First-principles data

* amorphous Ga-Zn oxide (Ga:Zn = 5:1), O atom (bonded to 2 Ga and 1 Zn; 3.34 Å from the defect) at an O vacancy (charge +2; the missing O was bonded to 3 Ga; nearest metals Ga at 1.7 Å, Ga at 2.4 Å, Ga at 2.7 Å, Ga at 2.9 Å and Ga at 3.2 Å): DFT-r2SCAN (remark: not checked against measurements; a learned potential made the glass; without the cell's charged background, about 0.2 eV higher per unit of positive charge; with the core hole its sign may differ) O 1s binding energy shift without final-state effects, relative to the O average in the defect-free film -0.38 eV, initial-state O 1s core-level binding energy shift relative to the same atom in the defect-free structure 0.17 eV
* non-crystalline In-Zn oxide of metal composition In:Zn = 2:1, O atom (bonded to 4 In; 2.59 Å from the defect) at an O vacancy holding two H (charge +2; as one H on metal and a hydroxyl; the missing O was bonded to 3 In and 1 Zn; nearest metals In at 2.1 Å, In at 2.1 Å, In at 2.6 Å, Zn at 2.9 Å and In at 3.2 Å): DFT-r2SCAN (remark: not checked against measurements; a learned potential made the glass; without the cell's charged background, about 0.2 eV higher per unit of positive charge; with the core hole its sign may differ) O 1s binding energy shift without final-state effects, relative to the O average in the defect-free film 0.35 eV, initial-state O 1s core-level binding energy shift relative to the same atom in the defect-free structure 0.44 eV
* amorphous InGaZnO_x (In/Ga/Zn molar ratio 1/2/1), O atom (bonded to 2 Ga and 1 Zn; 3.76 Å from the defect) at an O vacancy with one H 3.9 Å away (charge -1; as H on metal; the missing O was bonded to 2 Ga and 1 Zn; the metals nearest to the vacant site are Ga at 1.3 Å, Ga at 2.1 Å, In at 2.1 Å, Ga at 3.3 Å and Ga at 3.4 Å): DFT-r2SCAN (remark: not checked against measurements; a learned potential made the glass; metals trap two of the electrons, and in HSE06 such forms are almost never as stable as charge +1; without the cell's charged background, about 0.2 eV higher per unit of positive charge; with the core hole its sign may differ) O 1s binding energy shift without final-state effects, relative to the O average in the defect-free film -0.82 eV, initial-state O 1s core-level binding energy shift relative to the same atom in the defect-free structure -0.09 eV
* amorphous InGaZnO$_{4}$ (a-InGaZnO$_{4}$), O atom (bonded to 1 In, 1 Ga and 2 Zn; 2.75 Å from the defect) at an O vacancy with one H 2.1 Å away (charge -1; as H on metal; the missing O was bonded to 1 Ga and 2 Zn; the metals nearest to the vacant site are Zn at 1.4 Å, Ga at 1.6 Å, Zn at 2.8 Å, Zn at 3.4 Å and Zn at 3.6 Å): DFT-r2SCAN (remark: not checked against measurements; a learned potential made the glass; metals trap two of the electrons, and in HSE06 such forms are almost never as stable as charge +1; without the cell's charged background, about 0.2 eV higher per unit of positive charge; with the core hole its sign may differ) O 1s binding energy shift without final-state effects, relative to the O average in the defect-free film 0.33 eV, initial-state O 1s core-level binding energy shift relative to the same atom in the defect-free structure -0.21 eV
* non-crystalline In-Zn oxide of metal composition In:Zn = 5:1, O atom (bonded to 3 In and 1 Zn; 2.11 Å from the defect) at interstitial H (charge +1; as a hydroxyl; nearest metals Zn at 2.3 Å, Zn at 2.3 Å, In at 2.5 Å, In at 2.6 Å and In at 2.7 Å): DFT-r2SCAN (remark: not checked against measurements; a learned potential made the glass; without the cell's charged background, about 0.2 eV higher per unit of positive charge; with the core hole its sign may differ) O 1s binding energy shift without final-state effects, relative to the O average in the defect-free film 0.17 eV, initial-state O 1s core-level binding energy shift relative to the same atom in the defect-free structure 0.18 eV